DFT results

Compound	Functional	Remark	Energy barrier measured from the isolated adsorbed reactants [eV]
surface reaction CH$_{2}$C(O)O* + O* ⟶ CHC(O)O* + OH* on the Ir(100) slab	rev-vdW-DF2	this method missed its lab check	1.17